We ran HSE06 on ZrTaWMo in Pm, monoclinic and found that its density of states within about 0.2 eV of the Fermi level is 0.822 states/eV per atom and its mean Fermi velocity is 4.704 10⁵ m/s. We ran optB86b-vdW on Fe5Al4Si in P4/mmm, tetragonal (+3% biaxial strain in the (110) plane, other dimensions held) and found that its density of states within about 0.2 eV of the Fermi level is 1.094 states/eV per atom, its spin polarisation near the Fermi level is -61.95 % and its largest spin moment on one atom is 0.791 μB. When La3RuZn2 in P4/mmm, tetragonal (-2.4% biaxial strain in the (001) plane) is calculated with HISS, the density of states within about 0.2 eV of the Fermi level is 0.765 states/eV per atom, the energy relative to the unstrained cell is 7.474 meV/atom and the mean in-plane stress, positive in tension is -2.105 GPa. When YScRhNi in F-43m, cubic is calculated with r²SCAN, the density of states within about 0.2 eV of the Fermi level is 0.575 states/eV per atom, the mean Fermi velocity is 5.937 10⁵ m/s, the Drude plasma energy (mean over directions) is 5.725 eV and the resistivity times mean free path, ρλ (mean over directions) is 9.607 10⁻¹⁶ Ω m².